HSE06 on r2SCAN geometries predicts that an In atom (bonded to 5 O; 3.94 Å from the defect) at an O vacancy holding two H (charge 0; as one H on metal and a hydroxyl; the missing O was bonded to 3 In; nearest metals In at 2.0 Å, In at 2.1 Å, In at 2.3 Å, Zn at 3.0 Å and Zn at 3.2 Å) in amorphous InGaZnO4 (a-InGaZnO4) (remark: such values missed their lab check, which had only other elements; a learned potential made the glass; it may ionize in a larger cell; includes a lasting rearrangement of the glass) has a quadrupole coupling C_Q of ¹¹⁵In of 308 MHz.